Calculated properties

formula & symmetry & case & functional & remark & result \\
\hline
SrTa2Si4O14 & Pc, No. 7 & - & r²SCAN & - & formation energy -3.08 eV per atom \\
BaRe4B4 & P42/n & - & r²SCAN & - & magnetic moment 0.00 μB per atom \\
La2IrTe & R-3m & - & r²SCAN & - & formation energy -1.32 eV per atom \\
SrSmFeO4 & Aem2 & - & r2SCAN+U & 4f moments left out & magnetic moment 0.00 μB per atom \\
OsTe2 & Pnnm & temperature: 300, bands: hse06, carriers: electrons, doping: 19 & phonons at Γ and the response to a field (r2SCAN) & - & static permittivity, as AMSET was given it 23.3; polar phonon's effective energy 26 meV \\
La2Ni2In & P4/mbm, No. 127 & - & r²SCAN & - & volume 22.5 Å³ per atom \\
Pd5CuCd3 & I4mm, No. 107 & - & r²SCAN & - & shear modulus 42 GPa; Young's modulus 114 GPa \\
K2BaMo2O8 & R3m, No. 160 & - & r2SCAN+rVV10 & - & calculated band gap 4.70 eV \\